First-principles data

| crystal | space group | system | functional | remark | result |
|---|---|---|---|---|---|
| TiRh2Al3 | P4/mmm | +0.75% biaxial strain in the (001) plane | DFT (r2SCAN) | - | density of states within about 0.2 eV of the Fermi energy 0.374 states/eV per atom; elastic strain energy 1.197 meV atom⁻¹; average in-plane stress (tensile positive) 1.830 GPa |
| ZnSnS2 | Pmc21 | - | rev-vdW-DF2 | - | ΔE_f -0.58 eV per atom |
| VNb2C3 | P-3m1, #164 | - | PET-OMAD-S (machine-learned potential) | - | lowest zone-center optical phonon frequency (negative if imaginary) 127.2 cm⁻¹ |
| CuAg2AsTe4 | I-4, #82 | biaxially strained by -1% in the (110) plane | DFT-PBEsol | - | lowest zone-center optical phonon frequency (negative if imaginary) 24.59 cm⁻¹ |
| Be2Cd2SeTe3 | P3m1, #156 | - | PET-OMat-S (machine-learned potential) | - | cell volume per atom 27.7 Å³ per atom |
| ZnCoMn2 | P4mm, #99 | 5 GPa | hybrid DFT (HSE06) | doubtful: it relaxed to a cell whose proportions differ from the given one's by over 8% | magnetic moment per atom 2.48 Bohr magnetons per atom |
| NbMoTi2C4 | P4mm, #99 | - | DFT-PBEsol | - | lowest zone-center optical phonon frequency (negative if imaginary) 149.4 cm⁻¹ |
| Cd2Zn3Te5 | R3m | - | DFT (LDA) | - | hole effective mass m_h* harmonically averaged over directions 0.175 mₑ |